Relaxed structures from a DFT study of these cases:
- an S vacancy with added F near the interface of amorphous SiO2 on monolayer MoS2
- an S vacancy near the interface of amorphous SiO2 on monolayer MoS2

They can include metastable forms and reference structures, such as a clean host or a free molecule. Learned potentials proposed many of the starting structures, and made any amorphous part.

A periodic cell (FH8Mo16O86S31Si41, charge +1), relaxed in r2SCAN+rVV10:
183
Lattice="12.6898 0 0 0 10.9897 0 0 0 22.2049" pbc="T T T"
S 0.835 0.033 1.529
S 4.044 0.034 1.531
S 10.367 0.004 1.546
S 5.615 2.741 1.527
S 8.786 2.748 1.544
S 11.957 2.741 1.515
S 2.44 2.774 1.497
S 0.879 5.537 1.519
S 4.007 5.53 1.529
S 7.193 5.498 1.543
S 10.377 5.508 1.533
S 8.788 8.262 1.545
S 7.196 0.011 1.554
S 2.455 8.276 1.578
S 5.61 8.267 1.551
S 11.955 8.261 1.55
Mo 7.196 1.844 3.109
Mo 10.378 1.841 3.101
Mo 0.863 1.86 3.054
Mo 4.019 1.86 3.058
Mo 2.44 4.595 3.058
Mo 5.588 4.581 3.084
Mo 8.792 4.581 3.094
Mo 11.983 4.589 3.068
Mo 0.855 7.348 3.109
Mo 4.032 7.344 3.116
Mo 7.201 7.338 3.092
Mo 10.373 7.338 3.099
Mo 2.442 10.135 3.098
Mo 5.606 10.1 3.115
Mo 8.78 10.081 3.108
Mo 11.961 10.094 3.107
F 2.438 2.775 4.289
S 0.86 0.071 4.648
S 4.011 0.076 4.648
S 5.574 2.759 4.643
S 11.999 2.771 4.616
S 0.874 5.486 4.639
S 4.001 5.481 4.644
S 7.189 5.494 4.643
S 10.389 5.493 4.64
S 7.197 0.016 4.673
S 10.363 0.006 4.651
S 8.794 2.759 4.662
S 8.781 8.241 4.659
S 2.441 8.291 4.661
S 5.626 8.254 4.657
S 11.955 8.258 4.665
O 11.163 1.408 7.102
H 4.527 8.603 7.226
O 4.555 9.555 7.35
H 10.762 0.626 7.497
O 10.986 4.004 7.665
H 10.199 8.34 7.693
O 9.649 9.142 7.695
H 12.019 6.932 7.766
O 0.642 2.771 7.923
O 11.092 6.692 7.866
O 7.156 9.85 7.97
Si 11.702 2.605 8.052
Si 5.624 10.097 8.449
O 5.279 0.669 8.656
Si 10.836 5.281 8.668
Si 8.386 9.086 8.712
O 3.096 2.146 8.854
O 8 7.564 9.094
Si 1.547 2.34 9.218
O 9.318 5.313 9.201
O 5.506 3.137 9.425
Si 4.561 1.839 9.499
O 6.606 5.417 9.477
O 11.38 2.257 9.616
O 0.903 0.919 9.742
O 11.99 5.115 9.782
Si 8.027 6.118 9.787
O 5.508 9.291 9.838
O 8.712 9.843 10.096
O 4.043 5.128 10.242
Si 5.53 4.51 10.275
Si 12.124 1.069 10.446
O 1.312 3.455 10.387
O 1.637 6.053 10.438
O 11.171 10.753 10.383
Si 0.58 4.861 10.734
O 3.676 7.645 10.67
Si 3.13 6.19 11.037
Si 9.675 10.705 11.031
O 9.099 1.239 11.119
O 4.415 1.538 11.08
Si 4.513 8.944 11.051
O 3.451 10.142 11.275
O 8.123 6.076 11.402
O 5.861 4.364 11.86
O 12.418 1.467 11.988
O 10.565 5.973 12
Si 3.736 0.507 12.122
O 9.138 3.663 12.178
O 0.184 4.984 12.314
O 6.971 2.14 12.406
Si 8.595 2.146 12.368
Si 9.146 5.285 12.367
O 5.436 8.744 12.369
O 0.732 10.076 12.497
O 9.712 10.087 12.534
O 2.351 1.153 12.635
O 3.125 5.964 12.649
O 12.531 7.606 12.748
Si 0.827 0.669 12.874
Si 11.884 6.135 12.921
Si 6.05 3.3 13.058
O 4.755 0.087 13.314
Si 0.691 8.776 13.455
Si 5.768 9.825 13.542
O 7.29 10.334 13.506
O 9.06 1.333 13.713
O 4.646 2.785 13.692
O 2.215 8.235 13.678
Si 8.842 10.701 13.776
O 8.865 5.596 13.916
Si 2.772 6.747 14.024
O 6.865 3.911 14.329
O 0.446 0.882 14.419
O 11.399 6.008 14.465
O 1.583 6.023 14.884
O 4.129 6.838 14.917
O 0.056 9.283 14.873
O 5.526 9.11 14.959
Si 9.891 6.045 15.078
Si 4.045 2.855 15.204
O 2.801 3.853 15.204
O 9.344 10.085 15.165
O 9.302 7.475 15.546
Si 0.264 10.74 15.565
O 3.548 1.407 15.714
Si 4.805 7.973 15.847
Si 6.749 3.681 15.93
Si 1.784 4.832 15.971
O 5.173 3.434 16.227
O 9.907 5.001 16.311
Si 9.23 8.913 16.267
O 7.582 2.359 16.397
O 1.613 10.717 16.45
O 11.737 0.228 16.471
O 0.489 3.957 16.45
O 3.649 8.699 16.721
O 7.348 4.921 16.797
Si 2.658 0.855 16.945
O 5.915 7.408 16.906
O 7.847 9.156 17.105
O 10.509 8.932 17.24
O 2.425 5.458 17.332
Si 8.826 4.914 17.512
O 9.587 1.122 17.579
O 1.875 2.067 17.669
Si 11.147 0.845 17.834
Si 8.341 2.103 17.819
Si 0.593 3.062 17.826
O 3.627 0.102 17.996
Si 6.658 8.424 17.953
Si 3.842 9.49 18.124
O 11.958 2.211 18.178
O 8.927 3.531 18.345
O 9.138 6.152 18.48
O 5.431 9.348 18.538
H 6.729 0.821 18.731
O 12.649 8.515 18.731
Si 11.136 9.105 18.715
O 7.323 1.545 18.947
Si 2.092 5.262 18.922
O 0.951 4.094 19.026
O 11.253 10.709 19.012
O 2.711 8.905 19.124
O 7.391 7.831 19.27
H 4.001 4.201 19.37
O 1.528 6.611 19.583
Si 8.871 7.247 19.637
Si 1.308 8.209 19.587
O 3.437 4.883 19.743
O 10.088 8.331 19.702
O 8.828 6.583 21.114
O 0.962 8.764 21.073
H 8.113 5.964 21.285
H 1.709 8.816 21.677

A periodic cell (FH8Mo16O86S31Si41, charge +1), relaxed in r2SCAN+rVV10:
183
Lattice="12.6898 0 0 0 10.9897 0 0 0 22.2049" pbc="T T T"
S 0.889 0.002 1.524
S 4.099 0.003 1.527
S 2.495 2.742 1.492
S 5.67 2.71 1.523
S 8.84 2.716 1.54
S 12.012 2.709 1.51
S 0.933 5.505 1.514
S 4.062 5.499 1.524
S 7.246 5.467 1.541
S 10.43 5.477 1.528
S 5.665 8.235 1.547
S 8.841 8.231 1.543
S 12.008 8.229 1.546
S 10.421 10.962 1.542
S 2.509 8.244 1.571
S 7.251 10.969 1.551
Mo 0.917 1.829 3.05
Mo 4.073 1.829 3.053
Mo 7.251 1.812 3.105
Mo 10.432 1.809 3.097
Mo 5.642 4.55 3.081
Mo 8.846 4.55 3.09
Mo 2.494 4.563 3.053
Mo 12.037 4.558 3.063
Mo 0.91 7.317 3.103
Mo 4.086 7.313 3.111
Mo 7.255 7.307 3.09
Mo 10.427 7.306 3.096
Mo 8.835 10.049 3.106
Mo 2.496 10.104 3.092
Mo 5.66 10.069 3.112
Mo 12.015 10.062 3.102
F 2.493 2.743 4.285
S 0.915 0.039 4.643
S 4.065 0.045 4.642
S 5.628 2.727 4.64
S 12.053 2.74 4.612
S 0.928 5.454 4.634
S 4.055 5.45 4.64
S 7.243 5.462 4.64
S 10.444 5.462 4.635
S 10.419 10.964 4.647
S 8.848 2.727 4.658
S 5.679 8.223 4.655
S 8.836 8.209 4.657
S 12.01 8.226 4.66
S 2.495 8.259 4.655
S 7.252 10.975 4.669
O 11.136 1.417 7.104
H 4.529 8.585 7.232
O 4.548 9.539 7.348
H 10.742 0.631 7.498
O 10.966 4.009 7.667
H 11.997 6.933 7.749
H 10.18 8.341 7.698
O 9.631 9.144 7.701
O 0.621 2.774 7.924
O 11.07 6.697 7.861
O 7.143 9.859 7.977
Si 11.681 2.61 8.055
Si 5.608 10.099 8.449
O 5.251 0.669 8.644
Si 10.818 5.288 8.668
Si 8.369 9.089 8.718
O 3.076 2.154 8.854
O 7.974 7.569 9.097
Si 1.527 2.346 9.218
O 9.3 5.321 9.203
O 5.49 3.134 9.427
Si 4.541 1.839 9.496
O 6.587 5.417 9.479
O 11.361 2.262 9.619
O 0.886 0.925 9.745
O 11.973 5.126 9.781
Si 8.006 6.122 9.789
O 5.492 9.303 9.843
O 8.698 9.841 10.104
O 4.023 5.122 10.245
Si 5.513 4.507 10.276
Si 12.107 1.075 10.45
O 1.292 3.462 10.387
O 1.622 6.059 10.44
O 11.155 10.758 10.386
Si 0.562 4.869 10.733
O 3.672 7.641 10.666
Si 3.116 6.19 11.038
Si 9.66 10.707 11.037
O 9.082 1.24 11.123
O 4.397 1.529 11.075
Si 4.499 8.944 11.053
O 3.43 10.135 11.283
O 8.103 6.079 11.403
O 5.845 4.363 11.861
O 12.401 1.472 11.992
O 10.545 5.975 12.001
Si 3.718 0.504 12.123
O 9.118 3.666 12.18
O 0.166 4.991 12.313
O 6.953 2.139 12.41
Si 8.577 2.148 12.372
Si 9.126 5.288 12.368
O 5.423 8.744 12.372
O 0.712 10.081 12.499
O 9.7 10.092 12.54
O 2.335 1.153 12.635
O 3.109 5.969 12.65
O 12.509 7.611 12.751
Si 0.811 0.673 12.876
Si 11.864 6.139 12.922
Si 6.032 3.3 13.06
O 4.74 0.088 13.314
Si 0.672 8.78 13.457
Si 5.754 9.827 13.542
O 7.276 10.337 13.507
O 9.043 1.337 13.717
O 4.627 2.787 13.693
O 2.196 8.239 13.678
Si 8.828 10.704 13.781
O 8.845 5.6 13.918
Si 2.755 6.751 14.025
O 6.847 3.912 14.331
O 0.432 0.886 14.422
O 11.38 6.009 14.466
O 1.565 6.027 14.886
O 4.112 6.844 14.918
O 0.038 9.288 14.877
O 5.514 9.113 14.96
Si 9.872 6.047 15.079
Si 4.026 2.857 15.204
O 2.783 3.856 15.205
O 9.327 10.088 15.171
O 9.287 7.477 15.548
Si 0.246 10.745 15.568
O 3.526 1.409 15.714
Si 4.789 7.978 15.849
Si 6.73 3.683 15.932
Si 1.767 4.835 15.972
O 5.154 3.434 16.228
O 9.887 5.001 16.311
Si 9.216 8.915 16.271
O 7.564 2.362 16.401
O 11.716 0.235 16.471
O 0.472 3.961 16.451
O 1.592 10.722 16.457
O 3.635 8.707 16.721
O 7.328 4.924 16.798
Si 2.639 0.859 16.948
O 5.898 7.412 16.909
O 7.834 9.156 17.112
O 10.498 8.934 17.242
O 2.408 5.462 17.333
Si 8.806 4.918 17.512
O 9.569 1.126 17.585
O 1.859 2.074 17.673
Si 11.129 0.85 17.836
Si 8.322 2.107 17.824
Si 0.576 3.067 17.828
O 3.611 0.108 17.998
Si 6.642 8.427 17.957
Si 3.828 9.496 18.125
O 11.941 2.216 18.18
O 8.907 3.537 18.348
O 9.119 6.158 18.476
O 5.416 9.354 18.539
H 6.712 0.825 18.737
O 12.632 8.519 18.745
Si 11.12 9.109 18.719
Si 2.076 5.266 18.923
O 7.304 1.55 18.951
O 0.932 4.1 19.028
O 11.237 10.713 19.013
O 2.698 8.909 19.124
O 7.373 7.833 19.276
H 3.984 4.2 19.368
O 1.516 6.615 19.586
Si 8.854 7.249 19.638
Si 1.297 8.213 19.593
O 3.421 4.882 19.742
O 10.068 8.336 19.704
O 8.819 6.579 21.111
O 0.964 8.767 21.082
H 8.113 5.948 21.28
H 1.721 8.831 21.672

A periodic cell (FH8Mo16O86S31Si41, charge -2, net moment 1 μB), relaxed in r2SCAN+rVV10:
183
Lattice="12.6898 0 0 0 10.9897 0 0 0 22.2049" pbc="T T T"
S 4.084 0.902 1.162
S 0.886 0.958 1.235
S 7.255 0.97 1.235
S 5.706 3.745 1.18
S 8.849 3.742 1.249
S 10.428 0.983 1.267
S 2.478 3.736 1.25
S 12.038 3.735 1.286
S 4.026 6.439 1.272
S 0.901 6.469 1.298
S 7.218 6.465 1.298
S 10.431 6.481 1.314
S 2.486 9.183 1.285
S 5.655 9.166 1.26
S 8.83 9.203 1.275
S 11.991 9.223 1.287
Mo 4.115 2.749 2.626
Mo 5.647 0.044 2.769
Mo 2.499 0.054 2.784
Mo 8.825 0.059 2.807
Mo 12.021 0.066 2.828
Mo 0.959 2.735 2.801
Mo 7.251 2.818 2.776
Mo 10.413 2.825 2.81
Mo 5.631 5.527 2.816
Mo 8.819 5.552 2.838
Mo 0.885 8.308 2.843
Mo 4.061 8.258 2.829
Mo 7.243 8.285 2.836
Mo 2.453 5.561 2.864
Mo 12.01 5.582 2.857
Mo 10.411 8.313 2.851
S 4.047 1.044 4.306
S 7.218 0.986 4.332
S 10.413 0.993 4.339
S 5.56 3.67 4.309
S 12.047 3.691 4.349
F 2.092 4.035 4.276
S 5.643 9.22 4.342
S 0.962 0.97 4.402
S 8.812 3.717 4.378
S 4.062 6.422 4.41
S 7.214 6.445 4.387
S 0.888 6.502 4.41
S 10.403 6.472 4.407
S 2.49 9.229 4.366
S 8.818 9.234 4.387
S 12 9.24 4.402
H 4.747 9.549 6.225
H 10.955 1.147 6.394
H 9.164 8.766 6.625
O 4.404 9.804 7.097
O 11.125 1.132 7.351
O 9.294 8.399 7.517
H 10.522 7.089 7.706
O 10.975 3.779 7.836
O 11.194 6.462 8.023
O 6.914 9.427 8.015
O 0.655 2.521 8.062
Si 11.703 2.38 8.167
Si 5.371 9.789 8.363
Si 8.189 8.683 8.668
Si 10.857 5.097 8.78
O 3.122 1.828 9.027
O 5.287 0.242 9.1
Si 1.559 2.057 9.328
O 9.335 5.104 9.387
O 7.806 7.276 9.356
O 4.874 8.665 9.425
O 5.516 2.765 9.692
O 6.618 5.011 9.688
Si 4.537 1.494 9.751
O 11.422 2.006 9.753
O 0.93 0.632 9.863
O 12.01 4.881 9.912
O 8.781 9.589 9.856
Si 7.995 5.807 9.958
O 11.177 10.464 10.437
Si 12.134 0.772 10.521
O 1.341 3.175 10.507
Si 5.553 4.141 10.525
O 4.081 4.795 10.525
O 1.686 5.765 10.642
Si 0.594 4.578 10.831
Si 9.636 10.384 10.934
Si 4.465 8.64 10.966
O 9.011 0.894 11.105
O 4.321 1.273 11.345
Si 3.134 5.798 11.349
O 3.755 7.262 11.306
O 3.424 9.831 11.325
O 8.076 5.766 11.58
O 5.789 8.82 11.907
O 12.411 1.074 12.098
O 5.894 3.977 12.12
O 10.523 5.58 12.121
O 9.074 3.291 12.228
Si 3.69 0.126 12.281
Si 8.58 1.759 12.406
O 0.174 4.637 12.418
O 9.576 9.674 12.405
Si 9.099 4.906 12.471
O 6.961 1.715 12.569
O 0.712 9.658 12.668
O 2.313 0.722 12.855
O 2.979 5.414 12.927
O 12.43 7.238 12.926
Si 0.776 0.261 13.01
Si 11.843 5.736 13.031
Si 6.06 2.862 13.279
Si 5.86 9.463 13.398
O 4.711 10.617 13.45
Si 0.633 8.369 13.641
O 9.176 0.931 13.694
O 7.309 10.07 13.696
Si 8.902 10.305 13.751
O 4.646 2.371 13.92
O 2.118 7.75 13.894
O 8.821 5.164 14.029
Si 2.664 6.262 14.271
O 0.358 0.5 14.542
O 5.604 8.322 14.497
O 6.911 3.381 14.569
O 11.38 5.532 14.569
O 12.687 8.917 15.045
O 4.04 6.34 15.126
O 9.504 9.607 15.065
O 1.505 5.592 15.204
Si 9.876 5.577 15.176
Si 4.032 2.445 15.429
O 2.803 3.463 15.449
O 9.349 7.027 15.649
Si 4.902 7.566 15.729
Si 0.194 10.389 15.715
O 3.494 1.007 15.921
Si 6.756 3.191 16.176
Si 1.781 4.397 16.271
O 9.881 4.472 16.349
Si 9.292 8.523 16.252
O 5.176 2.986 16.445
O 3.909 8.598 16.487
O 1.532 10.361 16.613
O 11.665 10.925 16.591
O 7.569 1.879 16.702
O 0.485 3.517 16.727
O 6.014 7.061 16.807
O 7.361 4.457 16.996
O 7.872 8.846 16.989
Si 2.613 0.446 17.159
O 10.526 8.591 17.271
Si 8.878 4.463 17.62
O 2.438 4.986 17.635
O 9.571 0.649 17.92
O 1.855 1.638 17.932
Si 6.743 8.065 17.889
Si 11.156 0.42 18.041
Si 3.935 9.061 18.05
Si 8.359 1.687 18.117
Si 0.581 2.634 18.113
O 3.572 10.632 18.169
O 11.937 1.787 18.428
O 9.283 5.768 18.434
O 9.031 3.124 18.505
O 5.492 8.904 18.521
O 0.032 8.002 18.582
Si 11.237 8.64 18.723
O 2.808 8.196 18.818
O 11.4 10.217 19.112
O 7.285 1.175 19.199
Si 2.069 4.821 19.228
O 7.535 7.464 19.152
O 0.905 3.668 19.309
Si 1.377 7.787 19.5
Si 8.959 6.822 19.617
O 10.212 7.868 19.718
O 1.467 6.201 19.798
O 3.417 4.381 19.986
H 7.479 1.149 20.14
O 1.072 8.696 20.78
H 3.387 4.263 20.945
O 8.746 6.043 20.985
H 1.692 8.808 21.519
H 9.396 6.137 21.702

A periodic cell (FH8Mo16O86S31Si41, charge -1), relaxed in r2SCAN+rVV10:
183
Lattice="12.6898 0 0 0 10.9897 0 0 0 22.2049" pbc="T T T"
S 3.977 0.097 1.235
S 5.625 2.94 1.237
S 7.155 0.156 1.32
S 2.371 2.924 1.319
S 8.751 2.931 1.328
S 5.547 8.363 1.341
S 0.782 0.219 1.364
S 10.324 0.177 1.359
S 11.919 2.915 1.363
S 3.915 5.636 1.359
S 0.812 5.667 1.37
S 7.132 5.662 1.351
S 10.33 5.68 1.38
S 2.382 8.393 1.383
S 8.732 8.417 1.368
S 11.9 8.434 1.377
Mo 4.027 1.97 2.671
Mo 7.146 2.01 2.854
Mo 10.306 2.015 2.907
Mo 0.823 2.054 2.925
Mo 2.344 4.701 2.931
Mo 5.547 4.72 2.872
Mo 8.722 4.75 2.904
Mo 11.906 4.756 2.919
Mo 0.787 7.506 2.932
Mo 3.954 7.465 2.916
Mo 7.139 7.481 2.908
Mo 10.32 7.513 2.93
Mo 5.543 10.229 2.852
Mo 2.396 10.265 2.874
Mo 8.723 10.252 2.902
Mo 11.91 10.272 2.928
S 7.107 0.182 4.421
S 3.95 0.281 4.359
S 5.464 2.877 4.377
F 1.988 3.145 4.354
S 5.539 8.409 4.437
S 0.849 0.215 4.469
S 10.303 0.181 4.46
S 8.697 2.92 4.455
S 11.898 2.927 4.461
S 3.958 5.598 4.463
S 7.115 5.639 4.452
S 0.792 5.67 4.481
S 10.306 5.666 4.473
S 2.39 8.439 4.461
S 8.715 8.423 4.465
S 11.903 8.438 4.49
H 11.092 1.271 6.401
H 4.782 9.27 6.379
H 9.277 8.909 6.728
O 4.574 9.948 7.034
O 11.104 1.342 7.359
O 9.499 8.826 7.667
O 10.98 4.001 7.777
O 11.181 6.636 7.825
H 10.607 7.42 7.797
O 0.656 2.75 7.998
O 7.052 9.749 8.028
Si 11.708 2.61 8.14
Si 5.488 10.056 8.345
Si 10.866 5.336 8.703
Si 8.286 8.99 8.74
O 5.289 0.549 8.948
O 3.13 2.11 8.961
Si 1.569 2.323 9.277
O 9.359 5.37 9.333
O 7.854 7.541 9.292
O 5.037 8.966 9.452
O 5.53 3.057 9.595
O 6.639 5.299 9.619
Si 4.558 1.782 9.664
O 11.439 2.264 9.726
O 0.953 0.898 9.825
O 12.015 5.149 9.84
Si 8.021 6.075 9.912
O 8.795 9.816 10.014
O 1.341 3.45 10.441
Si 5.561 4.427 10.441
O 4.087 5.077 10.428
O 11.216 10.728 10.436
Si 12.167 1.041 10.504
O 1.689 6.035 10.572
Si 0.595 4.854 10.772
Si 4.521 8.908 10.963
Si 9.701 10.667 11.008
O 9.079 1.18 11.139
O 3.746 7.545 11.188
O 4.377 1.544 11.258
Si 3.144 6.077 11.265
O 3.487 10.113 11.287
O 8.098 6.036 11.533
O 5.894 4.271 12.034
O 5.794 9.022 11.973
O 12.456 1.37 12.07
O 10.548 5.912 12.075
Si 3.743 0.422 12.226
O 9.131 3.6 12.219
Si 8.623 2.074 12.414
O 0.178 4.922 12.359
Si 9.137 5.217 12.444
O 7.002 2.039 12.536
O 9.697 10.007 12.499
O 0.773 9.96 12.618
O 2.366 1.028 12.793
O 3.017 5.704 12.848
O 12.499 7.535 12.849
Si 0.833 0.56 12.973
Si 11.877 6.05 12.977
Si 6.084 3.188 13.217
Si 5.894 9.765 13.415
O 4.763 10.937 13.402
Si 0.694 8.662 13.578
O 7.355 10.37 13.649
O 9.187 1.272 13.73
O 2.183 8.047 13.825
Si 8.936 10.644 13.794
O 4.682 2.682 13.87
O 8.868 5.49 14.002
Si 2.718 6.554 14.194
O 0.416 0.785 14.508
O 6.925 3.761 14.491
O 11.419 5.88 14.523
O 5.637 8.706 14.591
O 4.102 6.634 15.041
O 0.058 9.193 14.989
O 1.555 5.885 15.125
Si 9.919 5.925 15.144
O 9.494 9.974 15.137
Si 4.088 2.753 15.387
O 2.843 3.752 15.419
O 9.366 7.366 15.616
Si 4.912 7.846 15.737
Si 0.272 10.657 15.669
O 3.581 1.306 15.887
Si 6.804 3.543 16.096
Si 1.813 4.703 16.208
O 9.949 4.847 16.344
Si 9.286 8.839 16.269
O 5.231 3.319 16.39
O 3.869 8.801 16.528
O 1.627 10.63 16.539
O 11.763 0.174 16.586
O 7.633 2.22 16.573
O 0.522 3.82 16.675
O 6.016 7.327 16.819
O 7.42 4.787 16.944
O 7.864 9.127 17.015
Si 2.679 0.733 17.101
O 10.515 8.879 17.295
Si 8.925 4.779 17.595
O 2.449 5.325 17.571
O 9.627 0.954 17.797
O 1.893 1.918 17.86
Si 6.735 8.335 17.896
Si 11.203 0.713 17.994
Si 8.407 1.982 17.986
Si 0.63 2.922 18.049
Si 3.93 9.337 18.062
O 3.616 10.921 18.137
O 11.984 2.081 18.381
O 9.069 3.407 18.434
O 9.312 6.031 18.505
O 5.484 9.165 18.538
O 0.024 8.331 18.61
Si 11.221 8.955 18.741
O 2.793 8.534 18.885
O 7.312 1.436 19.035
O 11.376 10.538 19.116
Si 2.1 5.139 19.16
O 7.528 7.738 19.165
O 0.978 3.948 19.252
Si 1.36 8.084 19.519
Si 8.953 7.124 19.64
O 10.207 8.171 19.746
O 1.462 6.488 19.776
O 3.475 4.749 19.906
H 7.542 1.27 19.951
H 3.55 4.877 20.857
O 1.047 8.93 20.852
O 8.678 6.439 21.061
H 9.424 6.161 21.609
H 1.665 8.879 21.594

A periodic cell (FH8Mo16O86S31Si41, charge -3), relaxed in r2SCAN+rVV10:
183
Lattice="12.6898 0 0 0 10.9897 0 0 0 22.2049" pbc="T T T"
S 0.778 0.92 1.122
S 4.064 0.88 1.115
S 7.208 0.928 1.232
S 2.428 3.703 1.221
S 5.635 3.686 1.176
S 8.8 3.706 1.235
S 3.973 6.385 1.242
S 5.608 9.131 1.249
S 10.377 0.951 1.257
S 12.022 3.685 1.279
S 0.853 6.44 1.277
S 7.159 6.417 1.298
S 10.381 6.441 1.31
S 2.438 9.194 1.288
S 8.776 9.165 1.268
S 11.938 9.181 1.27
Mo 4.024 2.693 2.631
Mo 2.395 0.152 2.735
Mo 5.589 0.007 2.756
Mo 8.783 0.02 2.803
Mo 11.983 0.031 2.805
Mo 0.966 2.606 2.753
Mo 7.204 2.776 2.766
Mo 10.37 2.791 2.793
Mo 5.558 5.475 2.807
Mo 8.77 5.507 2.831
Mo 11.976 5.55 2.842
Mo 4.021 8.188 2.806
Mo 7.19 8.245 2.83
Mo 0.83 8.274 2.823
Mo 10.36 8.279 2.842
Mo 2.396 5.541 2.852
S 7.164 0.945 4.317
S 3.999 0.999 4.323
S 10.382 0.963 4.327
S 5.502 3.612 4.293
S 12.055 3.634 4.304
F 2.099 4.028 4.26
S 5.579 9.186 4.325
S 2.447 9.257 4.3
S 8.77 3.675 4.37
S 4.006 6.387 4.406
S 7.154 6.396 4.374
S 10.36 6.429 4.395
S 0.84 6.48 4.399
S 8.767 9.192 4.386
S 11.961 9.207 4.384
S 0.878 0.936 4.451
H 4.703 9.581 6.198
H 11.009 1.159 6.366
H 9.115 8.711 6.559
O 4.391 9.795 7.097
O 11.133 1.179 7.335
O 9.278 8.392 7.471
H 10.546 7.101 7.678
O 11.01 3.829 7.846
O 6.912 9.43 8.024
Si 11.726 2.416 8.144
O 0.68 2.557 8.062
O 11.207 6.529 8.102
Si 5.366 9.788 8.347
Si 8.201 8.684 8.637
Si 10.881 5.134 8.799
O 3.146 1.862 9.034
O 5.288 0.238 9.101
Si 1.581 2.087 9.321
O 9.357 5.111 9.409
O 7.822 7.287 9.361
O 4.866 8.668 9.42
O 11.444 2.035 9.739
O 5.55 2.758 9.724
O 6.638 5.016 9.712
Si 4.554 1.497 9.753
O 8.822 9.592 9.818
O 0.954 0.661 9.859
O 12.036 4.919 9.934
Si 8.015 5.821 9.966
O 11.198 10.491 10.43
Si 12.153 0.801 10.505
O 1.364 3.2 10.51
Si 5.582 4.138 10.549
O 4.103 4.779 10.563
O 1.723 5.788 10.666
Si 0.622 4.603 10.839
Si 9.652 10.391 10.906
Si 4.492 8.644 10.966
O 9.012 0.897 11.09
O 4.327 1.264 11.346
O 3.824 7.251 11.34
O 3.433 9.813 11.347
Si 3.169 5.802 11.378
O 8.097 5.785 11.592
O 5.826 8.857 11.888
O 12.43 1.091 12.088
O 5.933 3.981 12.145
O 10.542 5.573 12.135
O 9.078 3.294 12.225
Si 3.702 0.119 12.286
Si 8.593 1.757 12.397
O 0.204 4.654 12.43
O 9.583 9.676 12.379
Si 9.111 4.909 12.476
O 6.976 1.709 12.581
O 0.708 9.665 12.673
O 2.325 0.714 12.865
Si 0.782 0.27 13.007
O 2.998 5.425 12.956
Si 11.86 5.737 13.045
O 12.428 7.248 12.953
Si 6.085 2.859 13.3
Si 5.887 9.475 13.39
O 4.733 10.624 13.454
O 9.206 0.929 13.678
Si 0.636 8.383 13.656
O 7.334 10.075 13.707
Si 8.93 10.303 13.736
O 4.662 2.384 13.932
O 2.122 7.762 13.904
O 8.835 5.158 14.036
Si 2.676 6.279 14.295
O 0.358 0.516 14.537
O 5.622 8.315 14.468
O 6.94 3.355 14.596
O 11.396 5.516 14.581
O 9.543 9.6 15.042
O 4.052 6.365 15.149
O 0.008 8.94 15.058
O 1.522 5.614 15.236
Si 9.89 5.572 15.184
Si 4.043 2.461 15.441
O 2.824 3.491 15.46
O 9.377 7.031 15.643
Si 4.929 7.592 15.727
Si 0.193 10.419 15.722
O 3.492 1.026 15.925
Si 6.772 3.185 16.205
Si 9.33 8.53 16.246
Si 1.804 4.417 16.301
O 9.886 4.47 16.358
O 5.189 2.989 16.459
O 3.951 8.646 16.47
O 1.528 10.395 16.625
O 11.66 10.963 16.586
O 0.506 3.535 16.744
O 7.576 1.88 16.755
O 6.044 7.092 16.801
O 7.37 4.462 17.009
O 7.908 8.864 16.973
Si 2.619 0.47 17.173
O 10.565 8.601 17.261
Si 8.888 4.48 17.637
O 2.467 4.991 17.665
Si 6.776 8.095 17.885
O 9.586 0.67 17.957
O 1.876 1.666 17.951
Si 3.962 9.085 18.044
Si 11.172 0.44 18.055
Si 0.598 2.658 18.138
Si 8.374 1.705 18.173
O 3.586 10.652 18.17
O 11.956 1.805 18.436
O 9.292 5.801 18.419
O 9.046 3.15 18.532
O 5.524 8.94 18.504
O 0.069 8.011 18.576
Si 11.275 8.647 18.722
O 2.839 8.199 18.785
O 7.567 7.502 19.148
O 11.437 10.225 19.102
O 7.311 1.198 19.262
O 0.913 3.697 19.326
Si 2.094 4.837 19.265
Si 1.415 7.814 19.509
Si 8.983 6.842 19.626
O 10.24 7.882 19.708
O 1.502 6.229 19.811
O 3.431 4.38 20.021
H 7.474 1.207 20.21
O 1.123 8.756 20.756
H 3.411 4.276 20.985
O 8.769 6.034 20.967
H 1.676 8.847 21.56
H 9.355 6.153 21.74
